Formula; Symmetry; Case; Theory; Remark; Result
CdMg3N2I2; Cmm2; -; DFT (r2SCAN); doubtful: it includes the strain energy of another functional's geometry; heat of formation -0.67 eV/atom
MnFe4Co3; Pm; -1.5% uniaxial strain along [001], other dimensions held; DFT (PBE); -; net magnetization 2.15 μB per atom
La3LuO6; P3m1; -; SevenNet-0 (machine-learned potential); -; heat of formation -3.47 eV/atom
C15 Pd2Ca; -; pressure: 8 GPa; revTPSS; -; mean atomic volume 17.4 Å3/atom